amorphous In-Ga oxide (In:Ga = 3:1), H atom (neighbours Ga at 1.88 Å (which has 5 O), In at 1.92 Å (4 O), In at 2.25 Å (5 O); nearest O at 2.47 and 2.48 Å) at an O vacancy holding one H (charge -1; as H on metal; the missing O was bonded to 3 In and 1 Ga; nearest metals In at 1.9 Å, In at 2.0 Å, Ga at 2.1 Å, In at 2.7 Å and Ga at 3.7 Å) by HSE06 on r2SCAN geometries (remark: such values missed their lab check, which had only other elements; a learned potential made the glass; it may ionize in a larger cell; metals trap two of the electrons, and in HSE06 such forms are almost never as stable as charge +1) -> C_Q(²H) 0.051 MHz, EFG tensor asymmetry 0.37
In-Ga-O in the amorphous phase (In:Ga at. ratio 1:2), H atom (neighbours Ga at 1.68 Å (which has 3 O), Ga at 1.97 Å (4 O); nearest O at 2.64 and 2.72 Å) at an O vacancy holding two H (charge +2; as one H on metal and a hydroxyl; the missing O was bonded to 3 Ga; nearest metals Ga at 2.0 Å, Ga at 2.1 Å, Ga at 2.3 Å, Ga at 2.8 Å and Ga at 3.1 Å) by HSE06 on r2SCAN geometries (remark: such values missed their lab check, which had only other elements; a learned potential made the glass) -> C_Q(²H) 0.063 MHz, EFG tensor asymmetry 0.18
amorphous 1:2:1 indium-gallium-zinc oxide, H atom (of a hydroxyl; nearest O at 0.984 and 1.85 Å; its O has Ga at 1.89 Å (which has 4 O), Ga at 1.97 Å (5 O)) at interstitial H (charge +1; as a hydroxyl; nearest metals Ga at 2.3 Å, Ga at 2.4 Å, In at 2.8 Å, Ga at 2.9 Å and In at 3.0 Å) by LAK on r2SCAN geometries (remark: such values missed their lab check, which had only other elements; a learned potential made the glass; includes a lasting rearrangement of the glass) -> C_Q(²H) 0.235 MHz, EFG tensor asymmetry 0.16
Ga-Zn-O in the amorphous phase (Ga:Zn at. ratio 1:5), H atom (of a hydroxyl; nearest O at 0.994 and 1.67 Å; its O has Zn at 1.94 Å (which has 4 O), Zn at 2.01 Å (4 O), Zn at 2.10 Å (4 O)) at interstitial H (charge +1; as a hydroxyl; nearest metals Zn at 2.5 Å, Ga at 2.5 Å, Zn at 2.5 Å, Zn at 2.6 Å and Zn at 2.7 Å) by HSE06 on r2SCAN geometries (remark: such values missed their lab check, which had only other elements; a learned potential made the glass) -> C_Q(²H) 0.206 MHz, EFG tensor asymmetry 0.07
Ga-Zn-O in the amorphous phase (Ga:Zn at. ratio 1:1), H atom (neighbours Zn at 1.66 Å (which has 4 O), Ga at 1.76 Å (4 O); nearest O at 2.41 and 2.41 Å) at interstitial H (charge -1; as H on metal; nearest metals Zn at 1.7 Å, Ga at 1.8 Å, Zn at 2.6 Å, Ga at 2.7 Å and Zn at 2.7 Å) by HSE06 on r2SCAN geometries (remark: such values missed their lab check, which had only other elements; a learned potential made the glass; usually not the lowest form at this charge; the sign means little, as η is near 1) -> C_Q(²H) 0.046 MHz, EFG tensor asymmetry 0.95
In-Zn-O in the amorphous phase (In:Zn at. ratio 1:5), H atom (of a hydroxyl; nearest O at 0.988 and 2.84 Å; its O has Zn at 2.01 Å (which has 4 O), Zn at 2.09 Å (4 O), In at 2.24 Å (5 O); H at 1.50 Å) at two interstitial H from a split H2 (charge 0; as one H on metal and a hydroxyl; the metals nearest to either H are Zn at 1.6 Å, Zn at 2.4 Å, Zn at 2.5 Å, In at 2.6 Å and In at 2.7 Å) by HSE06 on r2SCAN geometries (remark: such values missed their lab check, which had only other elements; a learned potential made the glass; includes a lasting rearrangement of the glass) -> C_Q(²H) 0.231 MHz, EFG tensor asymmetry 0.01
In-Ga-O in the amorphous phase (In:Ga at. ratio 2:1), H atom (neighbours Ga at 1.73 Å (which has 4 O), In at 1.82 Å (4 O); nearest O at 2.34 and 2.49 Å) at an O vacancy with one H 4.3 Å away (charge -1; as H on metal; the missing O was bonded to 2 In and 1 Ga; the metals nearest to the vacant site are In at 1.8 Å, In at 2.0 Å, In at 2.2 Å, In at 2.3 Å and In at 3.8 Å) by LAK on r2SCAN geometries (remark: such values missed their lab check, which had only other elements; a learned potential made the glass; it may ionize in a larger cell; metals trap two of the electrons, and in HSE06 such forms are almost never as stable as charge +1) -> C_Q(²H) 0.098 MHz, EFG tensor asymmetry 0.08
In-Zn-O in the amorphous phase (In:Zn at. ratio 5:1), H atom (of a hydroxyl; nearest O at 0.983 and 1.77 Å; its O has In at 2.18 Å (which has 6 O), In at 2.19 Å (5 O), In at 2.32 Å (6 O)) at interstitial H (charge +1; as a hydroxyl; nearest metals Zn at 2.3 Å, In at 2.4 Å, In at 2.4 Å, In at 2.6 Å and In at 3.7 Å) by LAK on r2SCAN geometries (remark: such values missed their lab check, which had only other elements; a learned potential made the glass) -> C_Q(²H) 0.235 MHz, EFG tensor asymmetry 0.03
In-Zn-O in the amorphous phase (In:Zn at. ratio 2:1), H atom (of a hydroxyl; nearest O at 0.975 and 2.27 Å; its O has In at 2.21 Å (which has 5 O), In at 2.25 Å (6 O), In at 2.45 Å (6 O)) at interstitial H (charge +1; as a hydroxyl; nearest metals In at 2.6 Å, In at 2.6 Å, In at 2.6 Å, In at 2.7 Å and Zn at 2.8 Å) by HSE06 on r2SCAN geometries (remark: such values missed their lab check, which had only other elements; a learned potential made the glass; includes a lasting rearrangement of the glass) -> C_Q(²H) 0.271 MHz, EFG tensor asymmetry 0.03
amorphous In-Ga oxide (In:Ga = 1:5), H atom (of a hydroxyl; nearest O at 0.986 and 1.62 Å; its O has Ga at 1.86 Å (which has 4 O), In at 2.11 Å (6 O)) at interstitial H (charge -1; as a hydroxyl; nearest metals Ga at 2.2 Å, Ga at 2.4 Å, In at 2.7 Å, In at 3.0 Å and Ga at 3.2 Å) by DFT-r2SCAN (remark: such values missed their lab check, which had only other elements; a learned potential made the glass; metals trap two of the electrons, and in HSE06 such forms are almost never as stable as charge +1; includes a lasting rearrangement of the glass) -> C_Q(²H) 0.223 MHz, EFG tensor asymmetry 0.05